Formula, System, Method, Remark, Result
a-Hf0.5Zr0.5O2/a-SiO2 stack, Zr atom (bonded to 1 H at 1.94 Å and 6 O at 2.13 to 2.67 Å; bonded to the added H; 5.5 Å into the amorphous Hf0.5Zr0.5O2 from the interface) at interstitial H (charge -2; spin moment 1 μB; 4.5 Å into the amorphous Hf0.5Zr0.5O2 from the interface) in a stack, r2SCAN ΔSCF on HSE06 geometries, atoms' shifts narrowly missed their lab check; one small model of the interface; the mean of any spin-split line; includes a wider rearrangement of the stack, core-level Zr 3d binding-energy shift (relative to the mean line inside the amorphous Hf0.5Zr0.5O2 without the defect) -1.42 eV
amorphous ZrO2 on amorphous Al2O3, Zr atom (bonded to 6 O at 2.04 to 2.31 Å; 3.6 Å from the defect's centre; 3.6 Å into the amorphous ZrO2 from the interface) at an O vacancy (charge +2; 4.2 Å into the amorphous ZrO2 from the interface) in a stack, r2SCAN ΔSCF on HSE06 geometries, atoms' shifts narrowly missed their lab check; one small model of the interface; includes a wider rearrangement of the stack; atoms move off their sites, core-level Zr 3d binding-energy shift (relative to the same atom without the defect) 0.35 eV
cubic Sc2O3, "Zr-Zr pair (Zr_Sc–Zr_Sc), charge -2, on the Sc site with 6 O at 2.08 to 2.16 Å, atom: Zr with 6 O at 2.04 to 2.46 Å, part of the defect", PBEsol ΔSCF on r2SCAN geometries, "such values missed their lab check, which had only other elements; less sure, as charge may have moved towards the hole", core-level Zr 3d binding-energy shift (relative to Zr on Sc's site at charge +1) -2.66 eV